Computed values

transition-state theory on ωB97M-V//PBE0-D3(BJ) gives the gas-phase reaction Zr(OtBu)4 + H2S → Zr(OtBu)3(SH) + tBuOH (remark: not checked against measurements; the saddle lies below the separated products; the barrier from the reactants' complex may be much higher) a log10 of the rate per molecule in s⁻¹ under 100 Pa of the co-reactant (200 °C) of -0.8, a log10 of the rate per molecule in s⁻¹ under 100 Pa of the co-reactant (300 °C) of -0.6 and a log10 of the rate per molecule in s⁻¹ under 100 Pa of the co-reactant (400 °C) of -0.4. transition-state theory on ωB97M(2)//PBE0-D3(BJ) gives the gas-phase reaction In(iPr-amd)3 + H2O → In(OH)(iPr-amd)2 + HiPr-amd (iPr-amd: N,N'-diisopropylacetamidinato) (remark: not checked against measurements; the saddle lies below the separated products; the barrier from the reactants' complex may be much higher) a log10 of the rate per molecule in s⁻¹ under 100 Pa of the co-reactant (200 °C) of 0.4, a log10 of the rate per molecule in s⁻¹ under 100 Pa of the co-reactant (300 °C) of 0.7 and a log10 of the rate per molecule in s⁻¹ under 100 Pa of the co-reactant (400 °C) of 0.9. transition-state theory on CCSD(T)//PBE0-D3(BJ) gives the gas-phase reaction Ga(iPr-amd) + H2O → Ga(OH) + HiPr-amd (iPr-amd: N,N'-diisopropylacetamidinato) (remark: not checked against measurements; the saddle lies below the separated products; the reactants first form a complex; the barrier from the reactants' complex may be much higher) a log10 of the rate per molecule in s⁻¹ under 100 Pa of the co-reactant (200 °C) of 2.7, a log10 of the rate per molecule in s⁻¹ under 100 Pa of the co-reactant (300 °C) of 2.5 and a log10 of the rate per molecule in s⁻¹ under 100 Pa of the co-reactant (400 °C) of 2.4. transition-state theory on CCSD(T)//PBE0-D3(BJ) predicts that the gas-phase reaction Rh(iPr-amd)(chd) + H2 → RhH(chd) + HiPr-amd (chd: 1,3-cyclohexadiene, iPr-amd: N,N'-diisopropylacetamidinato) (remark: not checked against measurements; the saddle lies below the separated products; oxidative addition wasn't searched) has a log10 of the rate per molecule in s⁻¹ under 100 Pa of the co-reactant (400 °C) of -1.5.